Task: estimate the r2SCAN+rVV10 result for the etch step (*O)3SiH + H2O(g) → (*O)2SiH(OH) + *OH (H2O breaking the Si-O back bond) on α-cristobalite SiO2(101) with 4.9 Si-H per 100 Å² (in-plane cell area of 1.63 nm²).
Answer: highest occupied level of the slab relative to the vacuum level before reaction -8.13 eV, E_LUMO − E_vac of the slab before reaction -0.74 eV and μ_⊥(TS) − μ_⊥(initial surface) per cell, positive toward the vacuum 0.25 e Å